DFT results

When NaPb (I41/acd) is measured, the formation enthalpy is -45.9 kJ/mol, or -0.238 eV/atom (298 K).
Q: What does RPBE give for NaPb [R-3m, No. 166]?
A: The enthalpy of formation is -0.07 eV/atom.

Q: What does GGA-PBEsol give for TiNbAl6 [C2/m, No. 12]?
A: The enthalpy of formation is -0.42 eV/atom.

Task: estimate the GGA-PBE result for GeSi2O6 [C2, No. 5].
Answer: enthalpy of formation -2.37 eV/atom

Task: estimate the r²SCAN result for VWSe2S2 [P3m1] (remark: doubtful: it includes the strain energy of another functional's geometry).
Answer: enthalpy of formation -0.66 eV/atom

Q: What does PET-OMat-S (machine-learned potential) give for FeNi4S8 [R-3m]?
A: The enthalpy of formation is -0.23 eV/atom.

Task: estimate the PET-OMAD-S (machine-learned potential) result for Zr3AlC2 MAX phase.
Answer: enthalpy of formation -0.81 eV/atom

Task: estimate the GGA-PBE result for In4PAs2Sb [Cm, No. 8].
Answer: enthalpy of formation -0.19 eV/atom

Task: estimate the SevenNet-l3i5 (machine-learned potential) result for IrNi3GeSi3 [Pm, No. 6].
Answer: enthalpy of formation -0.50 eV/atom

Q: What does GGA-PBE give for Y2ReO5 [P4/n, No. 85] (remark: doubtful: it includes the strain energy of another functional's geometry)?
A: The enthalpy of formation is -2.84 eV/atom.

Task: estimate the GGA-PBE result for TaMo [Cmmm, No. 65].
Answer: enthalpy of formation -0.09 eV/atom

Task: estimate the r²SCAN result for Ge3Si7 [R3m, No. 160].
Answer: enthalpy of formation 0.01 eV/atom

Q: What does PET-OMat-S (machine-learned potential) give for GeTaCSn [P3m1, No. 156]?
A: The enthalpy of formation is 0.33 eV/atom.

Task: estimate the r2SCAN+D3(BJ) result for Ti2P3I3 [Pm].
Answer: enthalpy of formation -0.59 eV/atom

Q: What does revPBE give for Ti2PdNiSi4 [Pm, No. 6] (remark: doubtful: it includes the strain energy of another functional's geometry)?
A: The enthalpy of formation is -0.39 eV/atom.

Task: estimate the GGA-PBEsol result for TiNbGe2Si2 [F222].
Answer: enthalpy of formation -0.56 eV/atom

Task: estimate the PW91 result for HfTa2C3 [Immm, No. 71].
Answer: enthalpy of formation -0.85 eV/atom